Calculations on the gas-phase abstraction reaction of PtCl₂(CO)₂ with GeH₃ to give PtCl(CO)₂ and GeH₃Cl with PW6B95-D3(BJ)//ωB97X-D3(BJ) (remark: the same calculation in ωB97M-V missed its lab check on transition metals' reaction enthalpies; strong spin-orbit coupling is left out) yield a reaction enthalpy at 298 K of -90.0 kJ/mol.